Computed values

monoclinic ScHfTe4 (#10), Nb atom occupying a Hf lattice site (Nb_Hf), sublattice concentration 1/4; DFT (LDA) (remark: doubtful: it includes the strain energy of another functional's geometry); substitution energy 1.1 eV
tetragonal Ta2Si (#140), In atom occupying a Si lattice site (In_Si), sublattice concentration 1/8; AM05 (remark: doubtful: it includes the strain energy of another functional's geometry); substitution energy 3.5 eV
cubic BaCa3Pd (#221), Cd atom occupying a Pd lattice site (Cd_Pd), sublattice concentration 1/8; PET-OMat-S (machine-learned potential); substitution energy 1.4 eV
rhombohedral Sn3Si4Ge7 (#146), Sb atom occupying a Ge lattice site (Sb_Ge) (site 2 of 3), sublattice concentration 1/14; DFT-r2SCAN (remark: doubtful: the k-mesh, or the interpolation on it, may be too coarse); substitution energy 0.8 eV
hexagonal WSi2, Cu atom occupying a Si lattice site (Cu_Si), sublattice concentration 1/18; PET-OMat-S (machine-learned potential); substitution energy 0.2 eV
ordered chalcopyrite ZnSnP2, Hf atom occupying a Sn lattice site (Hf_Sn), sublattice concentration 1/8; DFT-HSE06 (remark: doubtful: it includes the strain energy of another functional's geometry); substitution energy -0.9 eV
hexagonal Zn15In (#187), Au atom occupying a Zn lattice site (Au_Zn) (site 3 of 5), sublattice concentration 1/45; DFT-r2SCAN; substitution energy -0.6 eV
Hf3S4Se2, vanadium atom occupying a Hf lattice site in a sheet, sublattice concentration 1/12; DFT-PBEsol; substitution energy 2.7 eV
rhombohedral Al2CO (#166), Ge atom occupying an Al lattice site (Ge_Al) (next to 6 C), sublattice concentration 1/16; DFT (LDA) (remark: doubtful: it includes the strain energy of another functional's geometry); substitution energy 3.6 eV
trigonal ZrPtSe2Te2 (#156), P atom occupying a Se lattice site (P_Se) (next to 3 Zr), sublattice concentration 1/8; PET-OMat-S (machine-learned potential) (remark: doubtful: it includes the strain energy of another functional's geometry); substitution energy 1.2 eV
trigonal AlB3P2As2 (#156), S atom occupying a P lattice site (S_P) (site 1 of 2), sublattice concentration 1/8; DFT-HSE06 (remark: doubtful: it includes the strain energy of another functional's geometry); substitution energy 1.8 eV
LaBiAl2O6 (R3), Pb substituting for Bi, 1 in 4; SevenNet-l3i5 (machine-learned potential); substitution energy 1.0 eV
cubic Mn3Co (#221), Ru atom occupying a Co lattice site (Ru_Co), sublattice concentration 1/8; MACE-MPA-0 (machine-learned potential); substitution energy 0.5 eV
chalcostibite CuSbS2, Ti atom occupying a Cu lattice site (Ti_Cu), sublattice concentration 1/8; DFT-PBEsol; substitution energy -0.8 eV
orthorhombic Cu3TaSe2Te2 (#35), Zn atom occupying a Cu lattice site (Zn_Cu) (site 2 of 2), sublattice concentration 1/12; PET-OMAD-S (machine-learned potential); substitution energy -0.2 eV
triclinic Y6NiBr10 (#2), Te atom occupying a Br lattice site (Te_Br) (site 4 of 5), sublattice concentration 1/20; MACE-MPA-0+D3(BJ) (machine-learned potential); substitution energy 1.8 eV
LTO La2CuO4, Fe atom occupying a Cu lattice site (Fe_Cu), sublattice concentration 1/4; DFT-HSE06 (remark: doubtful: it includes the strain energy of another functional's geometry); substitution energy -3.7 eV
orthorhombic InGa5As4Sb2 (#25), Si atom occupying a Ga lattice site (Si_Ga) (site 3 of 5), sublattice concentration 1/10; r2SCAN+SOC (remark: doubtful: it includes the strain energy of another functional's geometry); substitution energy 1.5 eV
tetragonal FeAuZn (#129), Mo atom occupying a Fe lattice site (Mo_Fe), sublattice concentration 1/8; vdW-DF-cx (remark: doubtful: it includes the strain energy of another functional's geometry); substitution energy 0.5 eV
L10 NiFe, Ge atom occupying a Fe lattice site (Ge_Fe), sublattice concentration 1/16; r2SCAN+rVV10 (remark: doubtful: it includes the strain energy of another functional's geometry); substitution energy -0.2 eV
monoclinic CdHgZn2Te4 (#8), Bi atom occupying a Hg lattice site (Bi_Hg), sublattice concentration 1/4; DFT-HSE06; substitution energy 1.8 eV
Pt6AgIn (P4/mmm), Mg substituting for Ag, 1 in 4; DFT-PBEsol; substitution energy -2.3 eV
Ta2Ru (P-3m1), Pt substituting for Ru, 1 in 12; r2SCAN+SOC (remark: doubtful: it includes the strain energy of another functional's geometry); substitution energy 0.4 eV
hexagonal Bi2Ge3O9 (#176), Ti atom occupying a Ge lattice site (Ti_Ge), sublattice concentration 1/6; DFT-HSE06 (remark: doubtful: it includes the strain energy of another functional's geometry); substitution energy -4.2 eV